DFT results

[r²SCAN] TiMn5Rh6 (space group Cmmm): nearest neighbours (Ti–Rh) = 2.61 Å, nearest neighbours (Mn–Rh) = 2.62 Å
[r2SCAN+U] Ba3Cu2Er2O10Pt (space group #12): nearest neighbours (Cu–O) = 1.94 Å, nearest neighbours (Pt–O) = 2.01 Å, nearest neighbours (Er–O) = 2.22 Å, nearest neighbours (Ba–O) = 2.50 Å
[r²SCAN] Si4Ti2Y (space group #71): nearest neighbours (Si–Si) = 2.36 Å, nearest neighbours (Ti–Si) = 2.52 Å, nearest neighbours (Y–Si) = 2.92 Å
[r2SCAN+U] BaO6Ti4 (space group #25): nearest neighbours (Ti–O) = 1.96 Å, nearest neighbours (Ba–O) = 2.84 Å
[r2SCAN+rVV10] Br6PbRb2 (space group #225): nearest neighbours (Pb–Br) = 2.70 Å, nearest neighbours (Rb–Br) = 3.78 Å
[r²SCAN] Ag2Mg3Sr2 (space group #12): nearest neighbours (Mg–Ag) = 2.86 Å, nearest neighbours (Sr–Ag) = 3.25 Å
[r²SCAN] NbNiZn2 (space group #123): nearest neighbours (Ni–Zn) = 2.47 Å, nearest neighbours (Nb–Zn) = 2.80 Å
[r²SCAN] IrNbTi4 (space group #12): nearest neighbours (Ti–Ir) = 2.66 Å, nearest neighbours (Ti–Nb) = 2.74 Å
[r2SCAN+U+rVV10] CoGa2I8 (space group #12): nearest neighbours (Ga–I) = 2.51 Å, nearest neighbours (Co–I) = 2.79 Å
[r²SCAN] B4CoHf (space group #65): nearest neighbours (B–B) = 1.69 Å, nearest neighbours (Co–B) = 2.14 Å, nearest neighbours (Hf–B) = 2.47 Å
[r²SCAN] LaAu2GaGe (space group P4/nmm): nearest neighbours (Au–Ge) = 2.51 Å, nearest neighbours (Au–Ga) = 2.59 Å, nearest neighbours (La–Ge) = 3.33 Å
[r²SCAN] As3Co4S5 (space group #146): nearest neighbours (S–S) = 2.18 Å, nearest neighbours (Co–S) = 2.27 Å, nearest neighbours (As–S) = 2.28 Å
[r²SCAN] Ag2Ge2Y (space group #139): nearest neighbours (Ge–Ge) = 2.40 Å, nearest neighbours (Ag–Ge) = 2.63 Å, nearest neighbours (Y–Ge) = 3.20 Å
[r²SCAN] Mo2PtTa3 (space group #123): nearest neighbours (Ta–Mo) = 2.73 Å, nearest neighbours (Ta–Pt) = 2.82 Å
[r²SCAN] Pt4RhRu4 (space group #139): nearest neighbours (Ru–Ru) = 2.54 Å, nearest neighbours (Pt–Pt) = 2.70 Å, nearest neighbours (Rh–Pt) = 2.73 Å
[r²SCAN] Ba6InZn5 (space group #65): nearest neighbours (Ba–Zn) = 3.51 Å, nearest neighbours (Ba–In) = 3.61 Å
[r2SCAN+rVV10] C8H3Br2NO2 (space group #2): nearest neighbours (H–N) = 1.03 Å, nearest neighbours (C–H) = 1.08 Å, nearest neighbours (C–O) = 1.21 Å, nearest neighbours (C–C) = 1.38 Å, nearest neighbours (C–Br) = 1.88 Å
[r²SCAN] ScHfSb (space group P4/nmm): nearest neighbours (Sc–Sb) = 2.95 Å, nearest neighbours (Hf–Hf) = 2.97 Å
[r²SCAN] elpasolite-type F6GaK2Na (space group #225): nearest neighbours (Ga–F) = 1.89 Å, nearest neighbours (Na–F) = 2.21 Å, nearest neighbours (K–F) = 2.91 Å
[r2SCAN+rVV10] Cl12H2Pb5 (space group #2): nearest neighbours (H–Cl) = 1.33 Å, nearest neighbours (Pb–Cl) = 2.79 Å
[r²SCAN] BiCu4Sr (space group #216): nearest neighbours (Cu–Cu) = 2.65 Å, nearest neighbours (Cu–Bi) = 3.12 Å, nearest neighbours (Sr–Cu) = 3.12 Å
[r²SCAN] O3W (space group #185): nearest neighbours (W–O) = 1.78 Å
[r²SCAN] AgCuF6Sc (space group #15): nearest neighbours (Cu–F) = 1.92 Å, nearest neighbours (Sc–F) = 1.97 Å, nearest neighbours (Ag–F) = 2.35 Å
[r²SCAN] Np3O12Rb2Zr (space group #166): nearest neighbours (Np–O) = 1.98 Å, nearest neighbours (Zr–O) = 2.09 Å, nearest neighbours (Rb–O) = 3.37 Å
[r²SCAN] Na5Li3Ti5O14 (space group P1): nearest neighbours (Ti–O) = 1.82 Å, nearest neighbours (Li–O) = 2.03 Å, nearest neighbours (Na–O) = 2.25 Å
[r²SCAN] Si10TaV2W2 (space group #139): nearest neighbours (Si–Si) = 2.48 Å, nearest neighbours (V–Si) = 2.54 Å, nearest neighbours (W–Si) = 2.60 Å, nearest neighbours (Ta–Si) = 2.67 Å
[r2SCAN+rVV10] Sr6Si2NCl (space group Fm-3m): nearest neighbours (Sr–N) = 2.48 Å, nearest neighbours (Sr–Cl) = 2.82 Å, nearest neighbours (Sr–Si) = 3.75 Å
[r²SCAN] AgPdSe3 (space group C2/m): nearest neighbours (Se–Se) = 2.47 Å, nearest neighbours (Pd–Se) = 2.52 Å, nearest neighbours (Ag–Se) = 2.66 Å
[r2SCAN+rVV10] Br6K2Ra (space group #2): nearest neighbours (Br–Br) = 2.46 Å, nearest neighbours (K–Br) = 3.21 Å, nearest neighbours (Ra–Br) = 3.27 Å
[r²SCAN] HfSZr (space group #156): nearest neighbours (Hf–S) = 2.58 Å, nearest neighbours (Zr–S) = 2.60 Å
[r²SCAN] Ga4Rh2Sc3 (space group #12): nearest neighbours (Rh–Ga) = 2.50 Å, nearest neighbours (Sc–Ga) = 2.83 Å
[r²SCAN] Cu3Mo2O10 (space group #14): nearest neighbours (Mo–O) = 1.72 Å, nearest neighbours (Cu–O) = 1.81 Å